Calculated properties

[DFT (r2SCAN)] Cu-Zn-Al compound Cu6Zn3Al [P21/m]: K_0 = 140 GPa
[DFT (r2SCAN)] BaNb7O9 [P4/mmm], interstitial Cl: binding energy E_b of one inserted Cl atom = -2.97 eV, excess volume of the cell with one added Cl atom over the pristine cell = 11.6 Å^3, M_tot(host cell + one Cl atom) − M_tot(host cell) = 0.00 μB
[hybrid DFT (HSE06)] thallium neodymium sulfide (Tl3NdS3) [P21/m] (remark: 4f levels left out): calculated bandgap energy = 1.7 eV
[DFT (r2SCAN)] copper beryllium oxide (CuBe31O32) [Fmm2]: calculated bandgap energy = 0.8 eV
[hybrid DFT (HSE06)] La2SeF4 [R-3m]: calculated minimum direct band gap = 4.26 eV
[the study of a defect (r2SCAN, against HSE06's band edges)] bixbyite In2O3 [Ia-3], interstitial Si: mid-gap defect formation energy in the most favourable chemical-potential limit = -1.14 eV, midgap interstitial formation energy E_form relative to the elemental phase = -4.19 eV
[DFT (r2SCAN)] ZrTi2N [Cmcm], no spin: formation energy per atom = -1.0 eV atom⁻¹
[DFT (r2SCAN)] SrBiFeTiO6 [R3]: formation energy per atom = -2.4 eV atom⁻¹